Y3Si5 on Si(111), with segregated Sn was studied in r2SCAN with HSE06 band edges (remark: this method failed its lab check), where its electron barrier equals 0.18 eV and its hole barrier equals 0.94 eV.
Within r2SCAN+rVV10 with HSE06 band edges, a monoclinic Hf2Te(100) contact to orthorhombic LaYO3(110) (remark: this method failed a lab check: a barrier's change between two metals on one substrate) is found to have an electron barrier of 2.13 eV and a hole barrier of 4.23 eV.
Tm deposited on β-Ga2O3(001) was studied in r2SCAN with HSE06 band edges (remark: this method failed its lab check; 4f levels left out), where its electron barrier equals -0.16 eV and its hole barrier equals 4.35 eV.
crystalline Pt3Tc/a-Al2O3, with 2 interfacial O atoms per nm² was studied in r2SCAN with HSE06 band edges (remark: a learned potential made the glass; doubtful), where its hole barrier equals 2.918 eV.
amorphous Ta0.6Al0.4O1.8N0.2 on 4H-SiC was studied in r2SCAN meta-GGA (remark: a learned potential made the glass), where its insulator density equals 5.786 g/cm³ and its insulator's optical permittivity equals 3.580.
Li deposited on InGaAs2(110) was studied in r2SCAN meta-GGA, where its interface energy equals -3.18 J/m².
ZrNi deposited on ZnO(0001) was studied in r2SCAN meta-GGA, where its interface energy equals -3.57 J/m².
Within r2SCAN meta-GGA, (010)-oriented ZrSi2 contact on (001)-oriented silicon, with antimony substituted for silicon at the interface (at a coverage of 1.69 × 10¹⁴ atoms cm⁻²) (remark: an idealized interface; this method failed its lab check) is found to have a shift of the electron barrier (doped less clean) of -0.04 eV.
Within r2SCAN meta-GGA, (212)-oriented NiSi contact on (001)-oriented silicon, with boron substituted for silicon at the interface (at a coverage of 0.56 × 10¹⁴ atoms cm⁻²) (remark: the contact is strongly strained; an idealized interface; this method failed its lab check) is found to have a segregation energy (from the interior of Si) of -0.39 eV and a segregation energy (from the interior of NiSi) of -0.92 eV.
Ta(110) on TiO2-ended BaTiO3(001) (cubic perovskite structure) was studied in r2SCAN+rVV10 (remark: this method failed a lab check: a work of adhesion's change between two substrates), where its work of separation equals 3.36 J/m², its work of adhesion (at most twice the metal's surface energy) equals 3.36 J/m² and its contact angle equals 80 degrees.
Within r2SCAN+rVV10, tetragonal MgF2(100) deposited on hexagonal WN(10-10), which rearranged (remark: this method missed its lab check) is found to have an electronic permittivity of the film along the normal of 1.96.
R3m NiS(02-21) on Fm-3m K2SnCl6(110) was studied in r2SCAN+rVV10 with HSE06 band edges (remark: this method failed a lab check: a barrier's change between two metals on one substrate), where its electron barrier equals 0.35 eV and its hole barrier equals 3.34 eV.
tetragonal CdSiAs2(110) covered by tetragonal CdGeAs2(110), lattice match 3 was studied in r2SCAN+rVV10 with HSE06 band edges (remark: this method missed its lab check), where its valence offset (film less substrate) equals 0.30 eV and its conduction offset (film less substrate) equals -0.70 eV.
largely disordered Au3Ba on amorphous ZrO2 with 7 O/nm² between them was studied in r2SCAN meta-GGA (remark: a learned potential made the glass), where its work function of the parted electrode equals 3.449 eV.
ScNi on AlGaN2(0001) was studied in r2SCAN meta-GGA, where its interface energy equals -0.58 J/m².
Within r2SCAN+rVV10 with HSE06 band edges, Fe(110) on AlN(10−10) (wurtzite structure) is found to have an electron barrier of 2.84 eV.
a cubic Fe(110) contact to orthorhombic Cu2ZnSiS4(010) was studied in r2SCAN+rVV10 with HSE06 band edges (remark: this method failed a lab check: a barrier's change between two metals on one substrate), where its electron barrier equals 1.92 eV and its hole barrier equals 0.78 eV.
VN on InAlAs2(110) was studied in r2SCAN with HSE06 band edges (remark: this method failed a lab check: a barrier's change between two contacts on one III–V crystal; this method failed a lab check: a barrier's change between two nitrides or other such compounds on Si or Ge), where its electron barrier equals 0.68 eV and its hole barrier equals 0.69 eV.
Within r2SCAN+rVV10, cubic HfO2(111) (distorted by relaxation) deposited on cubic Pd(111) (remark: it rests on a soft mode; this method missed its lab check) is found to have a static permittivity of the film along the normal of 37.7.
Sr(111) deposited on PtSi(011) was studied in r2SCAN+rVV10, where its spacing equals 1.99 Å.
Within r2SCAN+rVV10 with HSE06 band edges, Fm-3m CaO(100) on Fddd InOF(011) is found to have a valence offset (film less substrate) of 1.44 eV and a conduction offset (film less substrate) of 3.61 eV.
Within r2SCAN with HSE06 band edges, PtSi on Si(111), with segregated Ga (remark: this method failed its lab check) is found to have an electron barrier of 0.69 eV and a hole barrier of 0.43 eV.
a vertical ZrSSe/WSSe heterostructure of monolayers was studied in r2SCAN+rVV10 with HSE06 band edges, where its electron barrier from the lower sheet into the upper equals -1.575 eV.
Within r2SCAN+rVV10 with HSE06 band edges, a cubic VRh3(100) contact to orthorhombic Gd3NbO7(010) (remark: this method failed a lab check: a barrier's change between two metals on one substrate; 4f levels left out) is found to have an electron barrier of 1.88 eV and a hole barrier of 2.37 eV.